Calculated properties

| Compound | Symmetry | Case | Theory | Lowest zone-center optical phonon frequency (negative if imaginary) [1/cm] |
|---|---|---|---|---|
| HfIrGe | P-6m2 | - | optB88-vdW | 90.69 |
| Ge1 Pb1 | P3m1, #156 | same cell size and shape as SnGe | MACE-MPA-0 (machine-learned potential) | 13.43 |
| Mn2CoAl | F-43m | +1% uniaxial strain along [001], other dimensions held | r2SCAN | 164.5 |
| Ta1 W4 | I4/mmm, #139 | - | PET-OMAD-S (machine-learned potential) | 102.2 |